## orthorhombic Fe2CoPtNi8 [#38], uniaxial ε_[001] = -3.6%, ε_⊥ = 0
GGA-PBEsol results
mean nearest-neighbour (NN) spacing: 2.365 Å
min. Pt–1NN distance: 2.460 Å
distance from Pt to its farthest first-shell neighbor: 2.514 Å

## cubic Ru5Cu3 [#229]
GGA-PBEsol results
net spin moment: 0.38 μB/atom

## tetragonal Ge3Sn [#115], uniaxial ε_[110] = +2.4%, ε_⊥ = 0
GGA-PBE results
density of states within about 0.2 eV of the Fermi energy: 0.075 states/eV per atom
strain energy per atom: 3.815 meV/atom
uniaxial stress (tension positive): 1.967 GPa

## BaLi2S2 [P-3m1]
PET-OMAD-S+D3(BJ) (machine-learned potential) results
single-crystal elastic constant C44: 34.96 GPa
Poisson's ratio from the Hill-averaged bulk and shear moduli: 0.242
longitudinal sound speed in the polycrystalline material: 4.841 km s⁻¹
polycrystalline transverse sound velocity: 2.826 km s⁻¹
Debye temperature from elastic constants: 338.1 K

## monoclinic Zn2Ta2VO8 [#15]
r²SCAN results
net spin moment: 0.00 μB/atom

## rhombohedral Li4Au2AgAl [#166]
GGA-PBE results
calculated band-gap energy: 0.00 eV

## monoclinic BaNiC2O6 [#12]
PBE+U results
maximum local spin moment: 1.830 μB

## cubic BaCaTi2O6 [#225]
GLLB-SC results
calculated band-gap energy: 3.97 eV

## orthorhombic Pt3Pd3GeSi2 [#38], (001) in-plane biaxial strain of +2.4%
GGA-PBEsol results
density of states within about 0.2 eV of the Fermi energy: 0.203 states/eV per atom
strain energy per atom: 6.050 meV/atom
average in-plane stress (σ_xx + σ_yy)/2 (tensile > 0): 2.976 GPa

## cubic Mg3CdO4 [#221], (110) in-plane biaxial strain of -1%
PET-OMAD-S (machine-learned potential) results
V/N: 10.5 Å³ per atom

## rhombohedral La2Ag17 [#166]
r²SCAN results
density: 9.316 g cm⁻³
mean nearest-neighbour (NN) spacing: 2.845 Å
cell parameter a: 9.591 Å
unit-cell parameter c: 14.17 Å
average Ag-site bond length (first coordination sphere): 2.952 Å

## LaAgO2 [R-3m], at 5 GPa
LDA results
V/N: 17.9 Å³ per atom

## cubic Pb2NiWO6 [#225], uniaxial ε_[001] = +2%, ε_⊥ = 0
GGA-PBEsol results
net spin moment: 0.20 μB/atom

## C54-TiSi2, uniaxial ε_[001] = -3%, ε_⊥ = 0
PET-OMAD-S (machine-learned potential) results
strain energy per atom: 16.45 meV/atom
uniaxial stress (tension positive): -13.42 GPa

## cubic K3Bi, uniaxial ε_[110] = +2%, ε_⊥ = 0
r²SCAN results
strain energy per atom: 1.296 meV/atom
uniaxial stress (tension positive): 0.533 GPa

## orthorhombic CdSnO2 [#74]
PBE+D3(BJ) results
density: 6.408 g cm⁻³
mean nearest-neighbour (NN) spacing: 2.216 Å
cell parameter a: 5.556 Å
cell parameter along the b axis: 5.851 Å
unit-cell parameter c: 8.389 Å
mean bond length between the Cd site and its 4 nearest neighbours: 2.264 Å